YZrNi2P2 (P63/mmc) was studied in DFT (r2SCAN), where its intensity reflection coefficient at 450 nm equals 41 %, its intensity reflection coefficient at 550 nm equals 35 %, its intensity reflection coefficient at 633 nm equals 43 % and its intensity reflection coefficient at 650 nm equals 45 %.
Ga3ZnPd4Ba2 (P-4m2, tetragonal) was studied in DFT (r2SCAN), where its intensity reflection coefficient at 450 nm equals 47 %, its intensity reflection coefficient at 550 nm equals 63 %, its intensity reflection coefficient at 633 nm equals 63 % and its intensity reflection coefficient at 650 nm equals 65 %.
Sc2SbTe (R3m, rhombohedral) was studied in r2SCAN+rVV10, where its intensity reflection coefficient at 450 nm equals 38 %, its intensity reflection coefficient at 550 nm equals 42 %, its intensity reflection coefficient at 633 nm equals 39 % and its intensity reflection coefficient at 650 nm equals 38 %.
Within DFT (r2SCAN), Pd20Y3Ge6 (Fm-3m, cubic) is found to have an intensity reflection coefficient at 450 nm of 46 %, an intensity reflection coefficient at 550 nm of 43 %, an intensity reflection coefficient at 633 nm of 52 % and an intensity reflection coefficient at 650 nm of 55 %.
Within DFT (r2SCAN), AlGa2Zr2 (C2/m, monoclinic) is found to have an intensity reflection coefficient at 450 nm of 48 %, an intensity reflection coefficient at 550 nm of 49 %, an intensity reflection coefficient at 633 nm of 52 % and an intensity reflection coefficient at 650 nm of 52 %.
Sr3Rh3P (C2/m) was studied in DFT (r2SCAN), where its intensity reflection coefficient at 450 nm equals 46 %, its intensity reflection coefficient at 550 nm equals 47 %, its intensity reflection coefficient at 633 nm equals 46 % and its intensity reflection coefficient at 650 nm equals 46 %.
Within DFT (r2SCAN), Ag3Te2 (Ibam, orthorhombic) is found to have an intensity reflection coefficient at 450 nm of 38 %, an intensity reflection coefficient at 550 nm of 30 %, an intensity reflection coefficient at 633 nm of 21 % and an intensity reflection coefficient at 650 nm of 19 %.
Within DFT (r2SCAN), PtNiMnV (Pmmm, orthorhombic) is found to have an intensity reflection coefficient at 450 nm of 61 %, an intensity reflection coefficient at 550 nm of 67 %, an intensity reflection coefficient at 633 nm of 65 % and an intensity reflection coefficient at 650 nm of 64 %.
InZn2Ir2RhY3 (Amm2, orthorhombic) was studied in DFT (r2SCAN), where its intensity reflection coefficient at 450 nm equals 53 %, its intensity reflection coefficient at 550 nm equals 56 %, its intensity reflection coefficient at 633 nm equals 57 % and its intensity reflection coefficient at 650 nm equals 57 %.
Au15Pd2Ca2 (R-3m, rhombohedral) was studied in DFT (r2SCAN), where its intensity reflection coefficient at 450 nm equals 49 %, its intensity reflection coefficient at 550 nm equals 57 %, its intensity reflection coefficient at 633 nm equals 63 % and its intensity reflection coefficient at 650 nm equals 63 %.
Within DFT (r2SCAN), BiZr2S (R3m, rhombohedral) is found to have an intensity reflection coefficient at 450 nm of 50 %, an intensity reflection coefficient at 550 nm of 56 %, an intensity reflection coefficient at 633 nm of 56 % and an intensity reflection coefficient at 650 nm of 57 %.
Within DFT (r2SCAN), AlTi4AsN2 (P-6m2, hexagonal) is found to have an intensity reflection coefficient at 450 nm of 54 %, an intensity reflection coefficient at 550 nm of 54 %, an intensity reflection coefficient at 633 nm of 52 % and an intensity reflection coefficient at 650 nm of 52 %.
Within DFT (r2SCAN), YIrSn2 (Cmcm) is found to have an intensity reflection coefficient at 450 nm of 46 %, an intensity reflection coefficient at 550 nm of 49 %, an intensity reflection coefficient at 633 nm of 53 % and an intensity reflection coefficient at 650 nm of 53 %.
SnY4Te3 (I4/mmm, tetragonal) was studied in r2SCAN+rVV10, where its intensity reflection coefficient at 450 nm equals 31 %, its intensity reflection coefficient at 550 nm equals 34 %, its intensity reflection coefficient at 633 nm equals 33 % and its intensity reflection coefficient at 650 nm equals 33 %.
Within DFT (r2SCAN), ZnAs4 (P21/c, monoclinic) is found to have an intensity reflection coefficient at 450 nm of 44 %, an intensity reflection coefficient at 550 nm of 45 %, an intensity reflection coefficient at 633 nm of 45 % and an intensity reflection coefficient at 650 nm of 44 %.
Within DFT (r2SCAN), Pa3Be2Si4 (C2/m) is found to have an intensity reflection coefficient at 450 nm of 52 %, an intensity reflection coefficient at 550 nm of 43 %, an intensity reflection coefficient at 633 nm of 43 % and an intensity reflection coefficient at 650 nm of 44 %.